Formula, Symmetry, System, Functional, Remark, Result
near-interface As vacancy at Al₂O₃ on As-terminated GaAs(001), -, "GaAs side of interface 1 (upper As-terminated (001) face, against Al₂O₃), 0.7 Å deep, coordinated by 2 Al + 2 Ga", hybrid DFT (HSE06), one site in one model; shallow levels aren't counted; includes a wider rearrangement of the stack; the defect moves or rebonds away from this site, stable charge state at the VBM of GaAs 0.00 e; equilibrium charge state with E_F at the conduction band edge of GaAs -1 e
Ir1 Si1, Pnma, "vanadium diffusion by exchange with a vacancy, Ir-site species + V_Ir pair, cell setting b < a < c, chemical-potential range cut off by elemental precipitation or spontaneous vacancies, stability against other compounds not imposed", DFT (r2SCAN), this method missed its lab check; an upper bound; diffusion in real samples may be far faster, Ir-rich activation energy for diffusion via equilibrium vacancies 4.89 eV; Si-rich activation energy for diffusion via equilibrium vacancies 3.43 eV